Simulation summary

Q: What does HSE give for Ba2Al3O6F (P-1, No. 2)?
A: The computed smallest direct band-gap energy E_g,dir is 6.15 eV and the computed energy gap including spin-orbit interaction is 6.05 eV.

Task: estimate the r2SCAN+rVV10 result for ZnGa2S4 (R-3m, No. 166).
Answer: n-type DOS effective mass 0.23 m0, effective density of states in the conduction band at room temperature 2.7e+18 cm^-3, energy difference between the first and second conduction bands 0.50 eV, valence-band hole effective mass 0.99 m0, valence band DOS mass 7.4 m0 and effective density of states in the valence band at room temperature 5.1e+20 cm^-3

Q: What does r²SCAN give for Zr4Ta2Ge3C3 (C2/c, No. 15)?
A: The average QTAIM atomic volume of Zr is 13.3 Å^3, the average QTAIM atomic volume of Ta is 13.8 Å^3, the average QTAIM atomic volume of Ge is 22.3 Å^3 and the average QTAIM atomic volume of C is 13.2 Å^3.

Task: estimate the r²SCAN result for Na2MgSn (P6_3/mmc, No. 194).
Answer: shortest Mg–Sn distance 2.91 Å and shortest Na–Sn distance 3.32 Å

Q: What does r2SCAN+rVV10 give for NaCaBiBr6 (P-31c, No. 163)?
A: The Bi 6s electron count per atom (filled states) is 2.0, the band center ε_6s − E_VBM of occupied Bi states is -9.11 eV, the Bi 6p electron count per atom (filled states) is 2.0, the Br 4p electron count per atom (filled states) is 5.6 and the band center ε_4p − E_VBM of occupied Br states is -1.25 eV.

Q: What does r2SCAN+U give for perovskite YbNiO3 (P2_1/c, No. 14)?
A: The band gap pressure coefficient is 2.9 meV/GPa, the computed ∂E_g/∂(ln V) is -0.57 eV, the computed rate of change of the minimum vertical gap with the natural logarithm of volume is -0.71 eV, the fractional change in magnetic moment per fractional change in volume is 0.80 and the incompressibility K is 195 GPa.

Q: What does r²SCAN give for TiPdZn (P6_3/mmc, No. 194)?
A: The Ti 3d electron count per atom (filled states) is 3.0, the barycentre of the filled part of the Ti 3d band referenced to the Fermi energy is -1.60 eV, the Pd 4d electron count per atom (filled states) is 9.4, the barycentre of the filled part of the Pd 4d band referenced to the Fermi energy is -3.58 eV, the Zn 3d electron count per atom (filled states) is 9.9 and the barycentre of the filled part of the Zn 3d band referenced to the Fermi energy is -7.31 eV.

Q: What does r²SCAN give for the Mössbauer hyperfine parameters of 121Sb in CaMoSbO6 (C2/c, No. 15)?
A: The Sb Mössbauer isomer shift with respect to InSb is 7.02 mm/s, the Sb quadrupole coupling constant is 5.72 mm/s, the Sb-site V_zz is -13.0 ×10²¹ V/m² and the antimony electric field gradient (EFG) asymmetry parameter is 0.38.

Q: What does r²SCAN give for LaGdZn6Si3 (P-6, No. 174)?
A: The shortest Zn–Si distance is 2.45 Å, the shortest Gd–Si distance is 3.09 Å and the shortest La–Si distance is 3.14 Å.

Task: estimate the r2SCAN+rVV10 result for the Mössbauer hyperfine parameters of 121Sb in Y2GaSb (Cmcm, No. 63).
Answer: Sb Mössbauer isomer shift with respect to InSb 1.41 mm/s, Sb quadrupole coupling constant 0.76 mm/s, Sb-site V_zz -1.74 ×10²¹ V/m² and antimony electric field gradient (EFG) asymmetry parameter 0.28

Task: estimate the r²SCAN result for Hf3Nb2In3 (Immm, No. 71).
Answer: Hf 5d partial density of states at the Fermi level per eV per Hf atom 0.95, Nb 4d partial density of states at the Fermi level per eV per Nb atom 0.99, In 5s partial density of states at the Fermi level per eV per In atom 0.021 and In 5p partial density of states at the Fermi level per eV per In atom 0.14

Q: What does r²SCAN give for V6AlP (Pm-3)?
A: The net spin moment is 0.16 Bohr magnetons per atom.